Calculated properties

According to r2SCAN+rVV10, a surface Ga atom (bonded to 3 N, and to N of the adsorbate; level with the adsorbate-free surface's top heavy atom) beside intact adsorbed SiH3(NiPr2) on bare GaN (10-10) substrate (coverage 1.01 per nm²) (remark: at best metastable, as a reacted form is lower) has a shortest Ga–N bond of 1.85 angstrom, a maximum Ga–N bond length of 1.95 angstrom and a surface–adsorbate Ga–N bond length of 2.29 angstrom.